Computed values

Within LAK on r2SCAN geometries, an O atom (neighbours Ga at 1.84 Å (which has 4 O), Ga at 1.86 Å (5 O), In at 2.16 Å (5 O); 2.59 Å from the defect) at interstitial H (charge -1; as H on metal; nearest metals Zn at 1.7 Å, In at 1.9 Å, Zn at 2.7 Å, In at 2.9 Å and Ga at 3.3 Å) in glassy InGaZnO4 (remark: such values missed their lab check; a learned potential made the glass; usually not the lowest form at this charge; includes a lasting rearrangement of the glass) is found to have a ¹⁷O quadrupole coupling constant (C_Q) of 4.18 MHz and an asymmetry parameter η of the electric field gradient tensor of 0.29.